Simulation summary

Calculations on AgHg2GaTe4 (I-42m) with PET-OMat-S (machine-learned potential) yield an elastic constant C44 of 20.87 GPa, a Poisson's ratio (Hill average) of 0.318, a longitudinal speed of sound in a polycrystal of 2.888 km/s, a transverse speed of sound in a polycrystal of 1.492 km/s and an elastic Debye temperature of 153.2 K.